| Formula | Symmetry | Method | Remark | E_f [eV per atom] |
|---|---|---|---|---|
| W4Pd | Fmmm, no. 69 | DFT (LDA) | doubtful: it includes the strain energy of another functional's geometry | 0.1 |
| Al3NiRh | P3m1 | DFT-PBEsol | - | -0.7 |
| Pt4Si | P4/nmm, no. 129 | DFT-PBEsol | - | -0.5 |
| VAsSiO | Pmma, no. 51 | DFT (LDA) | doubtful: it includes the strain energy of another functional's geometry | -0.9 |
| ZnPb4Se5 | R-3m, no. 166 | hybrid DFT (HSE06) | - | -0.6 |
| Si4SO7 | R3, no. 146 | MACE-MPA-0 (machine-learned potential) | - | -1.9 |
| VBSe | R-3m | RPA@r²SCAN | - | -0.8 |
| KCdCO3Cl | P-6m2, no. 187 | DFT (r2SCAN) | - | -1.7 |